| Formula | Space group | System | Method | Remark | ΔH relative to P21/c [meV/atom] |
|---|---|---|---|---|---|
| TiO$_2$ (titania) | Pca2$_1$, no. 29 | at 10 GPa | DFT (PBEsol) | doubtful: it includes the strain energy of another functional's geometry | 30.33 |